At the DFT (r2SCAN) level, PtTe (R3m) shows a lattice constant a of 11.08 Å, a lattice constant c of 3.825 Å, a density of 11.86 g/cm³ and a mean distance to the nearest neighbour of 2.629 Å.
At the DFT (r2SCAN) level, Lu2BiAsO8 (C2) (-1.2% equibiaxial strain in (001)) shows a lattice constant a of 7.116 Å, a lattice constant b of 10.90 Å, a lattice constant c of 5.038 Å, a density of 8.857 g/cm³, a mean distance to the nearest neighbour of 1.919 Å and a longest distance from As to its first shell of neighbours of 1.725 Å.
At the DFT (r2SCAN) level, ScAu4 (I4/m) shows a lattice constant a of 6.611 Å, a lattice constant c of 4.053 Å, a density of 15.62 g/cm³, a mean distance to the nearest neighbour of 2.886 Å, a shortest distance from Au to its first shell of neighbours of 2.882 Å and a longest distance from Au to its first shell of neighbours of 3.006 Å.
According to r2SCAN+rVV10, WOCl4 (tungsten oxytetrachloride) (I4) has a lattice constant a of 8.429 Å, a lattice constant c of 3.900 Å, a density of 4.094 g/cm³ and a mean distance to the nearest neighbour of 2.105 Å. When it is measured, a = 8.48, c = 3.99 Å and the density is 3.95 g/cm³ (tetragonal).